Calculations on a neutral In vacancy (6-fold site) in MgIn5Se8 (I-4m2) (28-atom cell, from the pure elements) with PET-OMAD-S (machine-learned potential) yield an E_f of 2.1 eV. With r2SCAN+SOC, we obtain for tetragonal ZrIr2 (001) (I4_1/amd) (film thickness 6.2 Å) an electronic DOS in a window of about ±0.2 eV centered on the Fermi energy of 1.024 states/eV per atom. With TASK, we obtain for tetragonal CdSn4Te5 (110) (I4) (film thickness 20.9 Å) an ionization potential (IP) of 4.2 eV. Calculations on MgY2Zn3Cd (Cm) with PET-MAD-S 1.6 (machine-learned potential) yield an E_f of -0.4 eV per atom. With HSE06 hybrid DFT, we obtain for monoclinic Ag5SnSe6 (010) (C2/m) (film thickness 17.3 Å) an electronic DOS in a window of about ±0.2 eV centered on the Fermi energy of 0.426 states/eV per atom. Calculations on a slab model of the (11-20) surface of BaSr2Cu (around 9 Å in thickness, indices relative to the ordered structure's axes, outermost Ba exchanged for Ca) with DFT (PBEsol) yield an E_vac − E_F of 2.7 eV. Calculations on the (11-20) surface of Y3ScC2Se2 (P3m1) (5.5 Å film) with HSE06 hybrid DFT yield a mean nearest-neighbour (NN) spacing of 2.401 angstrom, an extent of the slab's atomic coordinates along the surface normal of 4.620 angstrom and a minimum distance between any two atoms of 2.130 angstrom. Calculations on the point defect Ta_Mg^0 in tetragonal MgTaIr2 (P4/mmm) (32-site supercell) with v2-sregTM yield an electronic DOS in a window of about ±0.4 eV centered on the Fermi energy of 0.573 states/eV per atom. Calculations on the point defect In_Al (next to 8 Al and 3 Mn) in gamma2-Mn5Al8 (1/16 substitution) with DFT (PBEsol) (remark: doubtful) yield a ΔE_sub of 1.1 eV. Calculations on the (10-10) surface of Y3PdZn3Ge2 (P-62m) (11.8 Å film) with r2SCAN+D3(BJ) yield a γ_surf of 1.7 J m⁻². Calculations on orthorhombic La2MnIr4As3 (C222) with DFT (PBEsol) (remark: not the ground state; doubtful: it relaxed to a cell whose proportions differ from the given one's by over 8%) yield an electronic DOS in a window of about ±0.4 eV centered on the Fermi energy of 0.581 states/eV per atom, a spin polarization P close to the Fermi level of 3.98 % and a largest atomic spin magnetic moment of 2.223 Bohr magnetons. With HSE06 hybrid DFT, we obtain for monoclinic ordered Mg0.4Cd0.6Se0.4Te0.6 (Cm) a calculated band-gap energy of 1.9 eV.